DFT results

compound	symmetry	case	functional	remark	isotropic ¹⁷⁷Hf hyperfine coupling a [MHz]	axial ¹⁷⁷Hf hyperfine coupling b (A∥ = a + 2b) [MHz]
monoclinic hafnium dioxide	#14	F–C defect pair (F_O–C_O), charge 0, spin 1/2, on the O site with 4 Hf at a mean 2.20 Å and the O site with 3 Hf at a mean 2.08 Å, about C1 symmetry, nucleus: Hf with 5 O at 2.07 to 2.17 Å, 1 F at 2.21 Å and 1 C at 2.23 Å, 2.23 Å from the atom with the most spin	PBEsol on HSE06 geometries	this charge is never the stable one; the isotropic part lacks core polarization	66.9	11.3